Simulation summary

ωB97M-V without VV10//ωB97X-D3(BJ) run on gaseous HfCl4, name: hafnium tetrachloride finished: magnitude of the dipole moment = 0.00 D
ωB97X-D3(BJ) run on gaseous MoH(NH2)Cl4 (remark: a species has a lower, rearranged form) finished: permanent electric dipole moment (μ) = 2.25 D
ωB97M-V without VV10//ωB97X-D3(BJ) run on gaseous NF2Br, name: bromodifluoroamine finished: magnitude of the dipole moment = 1.05 D, orientationally averaged static electronic polarizability = 5.73 Å³
ωB97M-V without VV10//ωB97X-D3(BJ) run on gaseous CF2I, name: difluoroiodomethyl radical finished: magnitude of the dipole moment = 0.74 D
ωB97M-V without VV10//ωB97X-D3(BJ) run on gaseous NbOF2, name: difluorooxoniobium finished: magnitude of the dipole moment = 1.69 D
ωB97X-D3(BJ) run on gaseous B(CH3)3 finished: permanent electric dipole moment (μ) = 0.02 D
ωB97X-D3(BJ) run on gaseous triplet CuH2Cl (remark: a species has a lower, rearranged form; a species is a high-lying triplet, not what would really form) finished: permanent electric dipole moment (μ) = 2.76 D
ωB97M-V without VV10//ωB97X-D3(BJ) run on gaseous AlMe, name: methylaluminium finished: magnitude of the dipole moment = 0.41 D